DFT results

| Crystal | Symmetry | System | Method | Result |
|---|---|---|---|---|
| Cs2KRbS2 | P-4m2 | - | DFT (r2SCAN) | low-frequency dielectric constant 7 |
| Sr$_4$SnTe$_5$ | I4/mmm, #139 | uniaxial strain ∥ [001]: -0.75% | DFT (PBEsol) | mean atomic volume 35 Å³ per atom |